Simulation summary

Crystal & Symmetry & System & Method & Theoretical direct band gap [eV] & measured \\
\hline
B1 lead(II) telluride & - & - & PBE0 & 1.492 & smallest direct gap 0.32 eV (rocksalt, 300 K) \\
ScGe₂SbS₅ & - & ultrathin sheet, uniaxially strained by +2% along a shortest lattice vector & DFT-PBE & 0.877 & - \\
Li3As & P63/mmc & - & DFT-PBE & 1.859 & - \\
Li₂RhScO₄ & #164 & - & optB88-vdW & 1.382 & - \\